Computed values

PtAsTe4 [C2/m] / r²SCAN+rVV10 / L* (CIELAB colour): 87 / a* coordinate in CIELAB color space: 1 / CIELAB b*: 1 / chroma C*: 1
Sc2Ni2Ge [C2/c] / DFT (r2SCAN) / real part ε1 of the complex permittivity for 633 nm light: -0.96 / ε2 at 633 nm: 17
Rb2PdWS4 [Fddd] / r²SCAN+rVV10 / Bader partial charge averaged over Rb sites: 0.84 e / Bader partial charge averaged over Pd sites: 0.03 e / Bader partial charge averaged over W sites: 1.67 e / Bader partial charge averaged over S sites: -0.84 e
sulvanite-type Cu3TaS4 [P-43m] / DFT (r2SCAN) / V/N: 20.7 Å³/atom
C11H8ClN3O [P-1] / r²SCAN+rVV10 / per-atom electron population of the occupied N(2p) states: 3.5 / centre of gravity of the occupied N 2p states with respect to the top of the valence band: -4.83 eV / per-atom electron population of the occupied Cl(3p) states: 5.1 / centre of gravity of the occupied Cl 3p states with respect to the top of the valence band: -3.30 eV
YTi2Si2 [I4/mmm] / DFT (r2SCAN) / Drude plasma frequency: 2.32 eV / square root of the mean-square Fermi velocity: 3.48 ×10⁵ m/s / bulk resistivity × electron mean free path: 34.1 ×10⁻¹⁶ Ω m² / minimum plasma frequency: 2.26 eV / maximum plasma frequency: 2.34 eV / electrical resistivity times electron mean free path (ρ·λ) for transport along the best axis: 33.7 ×10⁻¹⁶ Ω m²
Li6Fe5O12 [C2] / r²SCAN+U / electron effective mass along a direction 20° from [10−1]: 3.0 m_0 / electron effective mass along the b axis: 3.9 m_0 / electron effective mass along a direction 11° from [101]: 4.0 m_0
Sc3CuGa2 [P4/mmm] / DFT (r2SCAN) / R at λ = 450 nm: 53 % / R at λ = 550 nm: 54 % / R at λ = 633 nm: 55 % / R at λ = 650 nm: 55 %